Relaxed structures from a DFT study of Li on Ga's site at the threading edge (a-type) dislocation in GaN (P63mc)

They can include metastable forms and reference structures, such as a clean host or a free molecule. Learned potentials proposed many of the starting structures, and made any amorphous part.

The defect in the dipole's cell (Ga339LiN340, charge -1, net moment 1 μB), relaxed in r2SCAN:
680
Lattice="27.1075 0 -0.0001 1.6682 27.6389 -0.0003 0 0 10.3674" pbc="T T T"
Ga 16.108 0.295 -0.001
Ga 12.708 0.488 0
Ga 9.306 0.668 0
Ga 7.624 3.456 0
Ga 18.028 8.424 0.001
Ga 21.16 8.374 0
Ga 24.299 8.417 0
Ga 14.939 8.562 0.001
Ga 27.402 8.552 -0.001
Ga 11.928 8.769 -0.001
Ga 19.626 11.162 0.002
Ga 22.702 11.152 0.001
Ga 16.589 11.307 0.002
Ga 25.754 11.28 -0.001
Ga 21.165 13.891 0.001
Ga 18.156 14.038 0.001
Ga 12.2 14.513 0
Ga 13.782 17.246 0.003
Ga 7.619 17.427 0
Ga 10.721 17.383 0.002
Ga 23.742 19.713 0.023
Ga 18.602 19.752 0
Ga 15.504 19.968 0.004
Ga 12.37 20.104 0.001
Ga 9.204 20.173 -0.001
Ga 21.086 22.352 0.012
Ga 24.687 22.508 0.032
Ga 17.57 22.569 -0.001
Ga 19.423 25.15 0.004
Ga 16.003 25.351 0
Ga 12.618 25.533 -0.001
Li 21.208 19.502 0.169
N 18.026 8.431 1.95
N 21.159 8.377 1.949
N 24.299 8.421 1.948
N 14.934 8.577 1.949
N 27.407 8.562 1.947
N 3.324 8.789 1.939
N 11.918 8.791 1.941
N 6.141 9.189 1.891
N 9.103 9.186 1.892
N 19.63 11.174 1.942
N 22.698 11.162 1.941
N 16.598 11.326 1.944
N 25.747 11.289 1.94
N 1.633 11.526 1.94
N 13.607 11.544 1.942
N 4.568 11.824 1.925
N 10.675 11.828 1.927
N 7.623 11.945 1.921
N 21.165 13.908 1.931
N 24.188 13.998 1.931
N 18.168 14.065 1.937
N 15.191 14.304 1.942
N 27.157 14.268 1.938
N 3.028 14.517 1.935
N 12.214 14.533 1.939
N 6.078 14.659 1.934
N 9.166 14.663 1.935
N 22.654 16.649 1.897
N 19.726 16.785 1.923
N 25.576 17.001 1.937
N 16.778 17.058 1.939
N 1.462 17.234 1.937
N 13.78 17.263 1.944
N 4.519 17.379 1.939
N 7.621 17.433 1.942
N 10.723 17.393 1.943
N 23.904 19.717 1.926
N 18.471 19.797 1.923
N 26.893 19.938 1.927
N 15.455 19.981 1.943
N 2.881 20.078 1.938
N 12.353 20.108 1.947
N 6.034 20.16 1.944
N 9.201 20.171 1.947
N 24.786 22.5 1.939
N 28.124 22.685 1.946
N 19.472 0.175 1.965
N 22.825 0.201 1.962
N 16.107 0.274 1.967
N 26.226 0.34 1.96
N 2.527 0.51 1.962
N 12.709 0.461 1.967
N 9.306 0.649 1.971
N 5.933 0.666 1.97
N 17.832 2.924 1.962
N 21.147 2.89 1.96
N 24.477 2.942 1.96
N 14.487 3.045 1.965
N 0.744 3.077 1.962
N 11.086 3.245 1.97
N 4.16 3.265 1.968
N 7.625 3.446 1.982
N 19.524 5.626 1.958
N 22.784 5.627 1.957
N 16.259 5.705 1.96
N 26.065 5.708 1.958
N 2.283 5.868 1.963
N 12.956 5.862 1.965
N 5.697 6.141 1.975
N 9.553 6.134 1.976
N 20.988 22.368 1.973
N 17.534 22.56 1.964
N 4.326 22.824 1.951
N 14.181 22.753 1.959
N 7.611 22.887 1.954
N 10.888 22.864 1.957
N 19.413 25.137 1.973
N 22.824 25.077 1.967
N 15.996 25.33 1.966
N 26.269 25.252 1.959
N 2.564 25.416 1.955
N 12.615 25.513 1.964
N 5.935 25.556 1.959
N 9.274 25.595 1.963
N 21.289 19.653 2.112
Ga 22.623 18.424 2.547
Ga 19.484 2.021 2.591
Ga 22.819 2.043 2.589
Ga 16.138 2.118 2.592
Ga 26.189 2.172 2.591
Ga 2.485 2.347 2.594
Ga 12.75 2.305 2.595
Ga 5.918 2.525 2.597
Ga 9.326 2.509 2.598
Ga 21.153 4.729 2.591
Ga 17.874 4.765 2.592
Ga 24.441 4.78 2.591
Ga 0.656 4.91 2.592
Ga 14.572 4.885 2.592
Ga 4.048 5.101 2.597
Ga 11.196 5.086 2.597
Ga 7.628 5.313 2.636
Ga 16.431 7.544 2.595
Ga 19.576 7.466 2.594
Ga 22.743 7.466 2.593
Ga 25.9 7.544 2.594
Ga 1.904 7.691 2.594
Ga 13.336 7.689 2.596
Ga 4.918 7.904 2.595
Ga 10.326 7.9 2.596
Ga 21.162 10.211 2.594
Ga 18.072 10.268 2.595
Ga 24.258 10.256 2.594
Ga 15.033 10.422 2.594
Ga 27.315 10.402 2.593
Ga 3.203 10.631 2.589
Ga 12.041 10.636 2.59
Ga 6.121 10.981 2.589
Ga 9.123 10.98 2.59
Ga 19.628 12.999 2.593
Ga 22.699 12.987 2.591
Ga 25.743 13.122 2.59
Ga 16.613 13.167 2.591
Ga 1.614 13.372 2.588
Ga 13.632 13.392 2.59
Ga 4.586 13.638 2.59
Ga 10.658 13.643 2.592
Ga 7.623 13.746 2.591
Ga 21.159 15.715 2.584
Ga 24.203 15.816 2.582
Ga 18.178 15.901 2.582
Ga 27.14 16.115 2.586
Ga 15.218 16.152 2.591
Ga 3.025 16.347 2.589
Ga 12.218 16.363 2.592
Ga 6.08 16.479 2.59
Ga 9.163 16.484 2.592
Ga 19.827 18.612 2.573
Ga 16.909 18.903 2.584
Ga 25.458 18.857 2.579
Ga 1.365 19.073 2.581
Ga 13.87 19.101 2.59
Ga 4.473 19.211 2.585
Ga 10.761 19.224 2.59
Ga 7.618 19.262 2.588
Ga 22.544 21.124 2.607
Ga 19.18 21.534 2.574
Ga 26.461 21.748 2.553
Ga 15.799 21.792 2.582
Ga 2.698 21.903 2.576
Ga 12.504 21.937 2.586
Ga 5.98 21.992 2.584
Ga 9.241 22.004 2.587
Ga 21.112 24.201 2.588
Ga 24.585 24.273 2.567
Ga 17.661 24.39 2.586
Ga 28.002 24.508 2.574
Ga 14.266 24.586 2.588
Ga 4.274 24.656 2.583
Ga 7.609 24.724 2.587
Ga 10.926 24.701 2.589
Ga 22.823 26.933 2.585
Ga 19.442 26.987 2.59
Ga 26.221 27.073 2.586
Ga 2.522 27.247 2.587
Ga 16.041 27.17 2.591
Ga 5.922 27.398 2.589
Ga 9.282 27.443 2.591
Ga 12.642 27.359 2.592
Ga 7.621 8.461 2.72
N 21.154 4.745 4.549
N 24.44 4.799 4.549
N 16.438 7.537 4.54
N 19.578 7.465 4.541
N 22.741 7.467 4.541
N 25.894 7.542 4.538
N 1.886 7.68 4.534
N 13.354 7.674 4.536
N 4.883 7.878 4.524
N 10.361 7.872 4.526
N 7.621 8.164 4.513
N 21.161 10.199 4.536
N 24.264 10.243 4.535
N 18.065 10.251 4.536
N 15.022 10.396 4.536
N 27.325 10.382 4.533
N 3.213 10.61 4.53
N 12.031 10.613 4.532
N 6.137 10.937 4.507
N 9.108 10.935 4.509
N 19.617 12.975 4.529
N 22.707 12.965 4.527
N 16.586 13.13 4.531
N 25.764 13.095 4.528
N 1.632 13.347 4.531
N 13.612 13.365 4.534
N 4.603 13.613 4.524
N 10.641 13.618 4.526
N 7.623 13.724 4.521
N 21.159 15.68 4.511
N 18.127 15.836 4.515
N 24.227 15.777 4.512
N 15.197 16.124 4.535
N 27.154 16.089 4.529
N 3.038 16.327 4.53
N 12.203 16.343 4.534
N 6.085 16.465 4.531
N 9.157 16.469 4.532
N 22.677 18.374 4.482
N 19.691 18.471 4.492
N 25.46 18.824 4.522
N 16.884 18.878 4.529
N 1.367 19.056 4.531
N 13.859 19.086 4.54
N 4.475 19.204 4.536
N 10.757 19.217 4.54
N 7.618 19.259 4.538
N 26.462 21.744 4.541
N 2.693 21.914 4.543
N 5.979 22.003 4.545
N 9.241 22.014 4.547
N 24.573 24.345 4.544
N 28.005 24.542 4.542
N 4.278 24.683 4.548
N 19.482 2.047 4.555
N 16.136 2.142 4.557
N 22.821 2.071 4.553
N 26.19 2.203 4.553
N 12.747 2.335 4.56
N 2.487 2.381 4.557
N 5.92 2.55 4.568
N 9.323 2.533 4.569
N 17.876 4.78 4.551
N 0.651 4.931 4.551
N 14.577 4.902 4.553
N 4.044 5.128 4.56
N 11.2 5.109 4.562
N 7.628 5.324 4.595
N 22.945 21.432 4.559
N 19.184 21.543 4.566
N 15.8 21.801 4.555
N 12.504 21.946 4.55
N 21.112 24.2 4.571
N 17.658 24.42 4.558
N 14.263 24.613 4.555
N 7.611 24.746 4.551
N 10.925 24.722 4.553
N 19.441 27.008 4.56
N 22.818 26.967 4.556
N 26.22 27.107 4.553
N 16.036 27.202 4.558
N 2.526 27.283 4.552
N 5.927 27.428 4.556
N 12.638 27.387 4.559
N 9.282 27.467 4.559
Ga 24.652 22.49 5.132
Ga 19.473 0.194 5.181
Ga 22.827 0.222 5.179
Ga 16.109 0.293 5.183
Ga 26.221 0.363 5.18
Ga 2.525 0.54 5.181
Ga 12.708 0.489 5.184
Ga 5.931 0.687 5.183
Ga 9.305 0.669 5.184
Ga 17.833 2.941 5.182
Ga 21.149 2.906 5.181
Ga 24.477 2.963 5.18
Ga 0.74 3.102 5.181
Ga 14.489 3.067 5.182
Ga 4.159 3.296 5.181
Ga 11.085 3.274 5.182
Ga 7.624 3.456 5.183
Ga 19.526 5.634 5.181
Ga 22.783 5.637 5.181
Ga 16.265 5.712 5.18
Ga 26.06 5.719 5.178
Ga 2.274 5.879 5.174
Ga 12.964 5.868 5.175
Ga 5.697 6.168 5.172
Ga 9.55 6.157 5.172
Ga 18.028 8.423 5.185
Ga 21.16 8.374 5.184
Ga 24.298 8.416 5.183
Ga 27.403 8.55 5.183
Ga 14.938 8.56 5.185
Ga 3.314 8.768 5.182
Ga 11.928 8.768 5.183
Ga 6.172 9.133 5.161
Ga 9.072 9.129 5.162
Ga 19.626 11.161 5.186
Ga 22.702 11.151 5.185
Ga 16.586 11.303 5.185
Ga 25.757 11.274 5.184
Ga 1.642 11.506 5.18
Ga 13.597 11.521 5.182
Ga 4.586 11.797 5.177
Ga 10.656 11.8 5.178
Ga 7.622 11.921 5.176
Ga 21.165 13.89 5.184
Ga 18.144 14.027 5.184
Ga 24.203 13.979 5.184
Ga 15.177 14.28 5.182
Ga 27.17 14.25 5.179
Ga 3.042 14.499 5.181
Ga 12.198 14.512 5.183
Ga 6.083 14.645 5.181
Ga 9.159 14.649 5.182
Ga 22.673 16.618 5.192
Ga 19.681 16.686 5.185
Ga 16.77 17.035 5.181
Ga 25.576 16.988 5.175
Ga 1.462 17.221 5.18
Ga 13.772 17.246 5.185
Ga 4.52 17.372 5.182
Ga 7.619 17.427 5.183
Ga 10.717 17.383 5.185
Ga 23.854 19.691 5.184
Ga 18.486 19.761 5.193
Ga 26.862 19.931 5.175
Ga 15.464 19.97 5.186
Ga 2.865 20.079 5.178
Ga 12.356 20.106 5.185
Ga 6.027 20.165 5.181
Ga 9.2 20.174 5.183
Ga 21.094 22.322 5.237
Ga 17.56 22.574 5.187
Ga 28.082 22.704 5.168
Ga 4.312 22.842 5.177
Ga 14.191 22.769 5.183
Ga 7.608 22.903 5.18
Ga 10.89 22.878 5.182
Ga 19.423 25.142 5.185
Ga 22.827 25.099 5.177
Ga 26.249 25.255 5.172
Ga 2.554 25.441 5.176
Ga 16.001 25.352 5.184
Ga 12.616 25.535 5.183
Ga 5.932 25.578 5.18
Ga 9.273 25.615 5.182
Ga 21.209 19.177 5.268
N 19.471 0.175 7.148
N 22.825 0.199 7.145
N 26.222 0.332 7.144
N 2.526 0.508 7.146
N 17.832 2.923 7.146
N 21.147 2.889 7.144
N 24.477 2.941 7.144
N 14.488 3.044 7.148
N 0.742 3.074 7.145
N 19.524 5.626 7.141
N 22.784 5.627 7.141
N 16.259 5.704 7.144
N 26.065 5.707 7.142
N 2.282 5.867 7.147
N 12.956 5.86 7.149
N 18.026 8.43 7.133
N 21.16 8.376 7.133
N 24.299 8.421 7.132
N 14.933 8.575 7.133
N 27.407 8.563 7.131
N 3.323 8.789 7.122
N 11.918 8.79 7.124
N 6.141 9.19 7.074
N 9.102 9.186 7.076
N 19.63 11.173 7.125
N 22.699 11.162 7.124
N 16.595 11.321 7.128
N 25.746 11.292 7.125
N 1.632 11.527 7.123
N 13.606 11.543 7.126
N 4.567 11.824 7.109
N 10.675 11.828 7.11
N 7.622 11.945 7.105
N 21.166 13.908 7.111
N 24.185 14.006 7.116
N 18.159 14.05 7.12
N 15.189 14.302 7.126
N 27.155 14.27 7.122
N 3.026 14.518 7.119
N 12.212 14.533 7.122
N 6.077 14.659 7.118
N 9.165 14.663 7.119
N 19.701 16.734 7.1
N 22.65 16.678 7.1
N 25.569 17.004 7.116
N 16.776 17.054 7.124
N 1.457 17.235 7.121
N 13.777 17.264 7.127
N 4.516 17.38 7.124
N 7.619 17.433 7.126
N 10.721 17.394 7.127
N 21.201 19.505 7.06
N 23.891 19.738 7.112
N 18.458 19.794 7.122
N 26.876 19.932 7.117
N 15.452 19.979 7.13
N 2.873 20.077 7.124
N 12.351 20.108 7.133
N 6.03 20.16 7.129
N 9.2 20.171 7.132
N 24.68 22.48 7.114
N 28.098 22.683 7.128
N 4.318 22.823 7.135
N 14.185 22.751 7.143
N 7.609 22.887 7.139
N 10.888 22.863 7.141
N 22.824 25.085 7.148
N 26.256 25.231 7.137
N 16 25.326 7.15
N 2.559 25.412 7.139
N 12.616 25.512 7.148
N 5.933 25.555 7.143
N 9.273 25.594 7.147
N 16.109 0.27 7.15
N 12.71 0.46 7.151
N 9.306 0.648 7.155
N 5.932 0.665 7.153
N 11.086 3.244 7.154
N 4.16 3.264 7.152
N 7.625 3.446 7.166
N 5.697 6.141 7.159
N 9.553 6.133 7.16
N 21.089 22.334 7.19
N 17.553 22.555 7.15
N 19.419 25.128 7.154
Ga 26.457 21.735 7.744
Ga 19.483 2.022 7.775
Ga 22.819 2.042 7.773
Ga 16.138 2.116 7.776
Ga 26.188 2.168 7.774
Ga 2.485 2.346 7.777
Ga 12.751 2.304 7.779
Ga 5.917 2.524 7.781
Ga 9.326 2.509 7.782
Ga 21.153 4.729 7.775
Ga 17.874 4.764 7.776
Ga 24.441 4.779 7.775
Ga 0.656 4.908 7.775
Ga 14.572 4.884 7.776
Ga 4.048 5.101 7.78
Ga 11.196 5.085 7.781
Ga 7.628 5.313 7.819
Ga 16.431 7.543 7.779
Ga 19.577 7.465 7.778
Ga 22.743 7.465 7.777
Ga 25.9 7.544 7.777
Ga 1.903 7.691 7.778
Ga 13.335 7.688 7.78
Ga 4.917 7.904 7.778
Ga 10.326 7.899 7.779
Ga 21.162 10.21 7.778
Ga 18.073 10.267 7.779
Ga 24.258 10.256 7.778
Ga 15.031 10.418 7.779
Ga 27.314 10.403 7.777
Ga 3.202 10.631 7.773
Ga 12.04 10.636 7.774
Ga 6.12 10.981 7.773
Ga 9.123 10.98 7.773
Ga 19.629 12.999 7.776
Ga 22.699 12.987 7.775
Ga 25.74 13.126 7.775
Ga 16.607 13.159 7.778
Ga 1.612 13.373 7.771
Ga 13.63 13.391 7.774
Ga 4.585 13.638 7.774
Ga 10.657 13.643 7.776
Ga 7.622 13.746 7.775
Ga 21.16 15.715 7.773
Ga 24.192 15.827 7.775
Ga 18.161 15.878 7.781
Ga 27.134 16.117 7.769
Ga 15.214 16.15 7.774
Ga 3.022 16.348 7.772
Ga 12.216 16.363 7.776
Ga 6.078 16.48 7.774
Ga 9.161 16.484 7.776
Ga 19.77 18.55 7.783
Ga 22.595 18.486 7.774
Ga 25.445 18.845 7.775
Ga 16.899 18.899 7.781
Ga 1.357 19.072 7.769
Ga 13.867 19.1 7.777
Ga 4.468 19.211 7.771
Ga 10.76 19.224 7.775
Ga 7.616 19.263 7.773
Ga 23.023 21.433 7.763
Ga 19.216 21.52 7.76
Ga 15.808 21.79 7.765
Ga 2.688 21.902 7.761
Ga 12.505 21.937 7.77
Ga 5.976 21.992 7.768
Ga 9.24 22.004 7.771
Ga 21.117 24.196 7.769
Ga 24.577 24.304 7.758
Ga 17.666 24.385 7.772
Ga 28 24.506 7.764
Ga 14.268 24.585 7.773
Ga 4.272 24.655 7.768
Ga 7.608 24.724 7.771
Ga 10.926 24.701 7.773
Ga 22.819 26.939 7.771
Ga 19.444 26.982 7.773
Ga 26.217 27.066 7.769
Ga 2.52 27.244 7.771
Ga 16.042 27.168 7.775
Ga 5.921 27.397 7.773
Ga 9.282 27.442 7.775
Ga 12.643 27.358 7.776
Ga 7.62 8.461 7.904
N 19.482 2.048 9.739
N 16.135 2.144 9.74
N 22.822 2.073 9.736
N 26.191 2.204 9.735
N 12.747 2.335 9.744
N 2.488 2.381 9.741
N 21.154 4.746 9.733
N 17.876 4.78 9.734
N 24.44 4.8 9.732
N 0.652 4.932 9.734
N 14.576 4.903 9.737
N 4.044 5.128 9.744
N 11.2 5.109 9.746
N 16.438 7.538 9.724
N 19.578 7.465 9.725
N 22.741 7.467 9.724
N 25.894 7.543 9.722
N 1.885 7.681 9.717
N 13.354 7.675 9.72
N 4.882 7.879 9.708
N 10.361 7.872 9.71
N 7.62 8.165 9.696
N 21.162 10.199 9.719
N 24.264 10.243 9.718
N 18.066 10.251 9.72
N 15.024 10.399 9.72
N 27.323 10.385 9.717
N 3.212 10.611 9.713
N 12.032 10.614 9.716
N 6.136 10.938 9.691
N 9.109 10.936 9.692
N 19.62 12.974 9.712
N 22.706 12.963 9.711
N 16.594 13.136 9.717
N 25.755 13.104 9.712
N 1.628 13.35 9.715
N 13.616 13.368 9.718
N 4.601 13.614 9.707
N 10.643 13.619 9.71
N 7.623 13.724 9.705
N 21.157 15.669 9.694
N 18.156 15.849 9.713
N 24.201 15.796 9.703
N 15.21 16.128 9.718
N 27.139 16.095 9.713
N 3.031 16.329 9.714
N 12.209 16.345 9.719
N 6.083 16.466 9.714
N 9.159 16.471 9.716
N 22.556 18.419 9.656
N 19.819 18.485 9.664
N 25.383 18.827 9.712
N 16.949 18.879 9.723
N 1.338 19.056 9.716
N 13.886 19.087 9.726
N 4.465 19.204 9.72
N 10.766 19.218 9.725
N 7.618 19.259 9.723
N 19.214 21.558 9.741
N 26.466 21.746 9.709
N 15.812 21.8 9.736
N 2.692 21.913 9.724
N 12.509 21.944 9.734
N 5.979 22.002 9.728
N 9.243 22.013 9.731
N 21.115 24.224 9.747
N 17.662 24.419 9.743
N 24.581 24.354 9.724
N 28.005 24.541 9.728
N 14.265 24.61 9.739
N 4.278 24.682 9.731
N 7.612 24.745 9.735
N 10.926 24.721 9.737
N 19.44 27.013 9.743
N 22.819 26.972 9.741
N 26.223 27.109 9.733
N 16.036 27.201 9.742
N 2.526 27.283 9.735
N 5.927 27.428 9.74
N 12.638 27.386 9.743
N 9.283 27.467 9.742
N 5.92 2.549 9.752
N 9.323 2.533 9.753
N 7.628 5.325 9.778
N 23.009 21.497 9.75
Ga 6.172 9.134 10.345
Ga 9.072 9.129 10.346
Ga 22.632 16.676 10.346
Ga 19.473 0.196 10.366
Ga 22.829 0.224 10.363
Ga 26.222 0.364 10.364
Ga 2.526 0.54 10.365
Ga 5.931 0.686 10.366
Ga 17.833 2.942 10.366
Ga 21.149 2.907 10.365
Ga 24.478 2.964 10.364
Ga 0.741 3.103 10.364
Ga 14.488 3.068 10.366
Ga 4.159 3.296 10.365
Ga 11.085 3.274 10.365
Ga 19.526 5.635 10.365
Ga 22.784 5.637 10.364
Ga 16.265 5.712 10.364
Ga 26.06 5.72 10.362
Ga 2.274 5.88 10.358
Ga 12.964 5.869 10.359
Ga 5.697 6.168 10.355
Ga 9.551 6.158 10.356
Ga 3.314 8.769 10.365
Ga 1.64 11.508 10.364
Ga 13.599 11.523 10.366
Ga 4.586 11.798 10.361
Ga 10.656 11.801 10.362
Ga 7.622 11.922 10.36
Ga 24.191 13.993 10.366
Ga 15.182 14.283 10.366
Ga 27.164 14.254 10.363
Ga 3.039 14.5 10.364
Ga 6.083 14.646 10.365
Ga 9.16 14.649 10.366
Ga 19.728 16.745 10.363
Ga 16.791 17.034 10.366
Ga 25.555 16.992 10.366
Ga 1.453 17.221 10.365
Ga 4.516 17.372 10.366
Ga 26.819 19.93 10.361
Ga 2.85 20.077 10.361
Ga 6.023 20.163 10.364
Ga 28.083 22.7 10.357
Ga 4.312 22.84 10.36
Ga 14.197 22.765 10.365
Ga 7.608 22.901 10.364
Ga 10.893 22.876 10.365
Ga 22.834 25.103 10.365
Ga 26.251 25.26 10.366
Ga 2.554 25.441 10.362
Ga 5.932 25.578 10.363
Ga 9.274 25.614 10.366
